Ta5Se2 (tantalum selenide) (space group No. 139) by r2SCAN+rVV10 => energy of exfoliation 34.4 meV/Å^2, E_exf 55 meV atom⁻¹, N(EF) of the monolayer 0.75 per eV per atom, work function of the layer 3.90 eV, overall nucleus-to-nucleus thickness of the 2D sheet 8.93 Å
V2WS6 (vanadium tungsten sulfide) (space group No. 12) by r2SCAN+rVV10 => energy of exfoliation 23.1 meV/Å^2, E_exf 69 meV atom⁻¹, interlayer binding energy for an energetically more favourable stacking 24.3 meV/Å^2, work function of the layer 5.69 eV, overall nucleus-to-nucleus thickness of the 2D sheet 3.08 Å
SnS2O6F2 (space group No. 14) by r2SCAN+rVV10 => energy of exfoliation 24.5 meV/Å^2, E_exf 72 meV atom⁻¹, rigid-layer exfoliation energy 34.5 meV/Å^2, monolayer ionization energy 7.47 eV
Sb3O2F5 (space group No. 13) by r2SCAN+rVV10 => energy of exfoliation 29.0 meV/Å^2, E_exf 81 meV atom⁻¹, rigid-layer exfoliation energy 40.9 meV/Å^2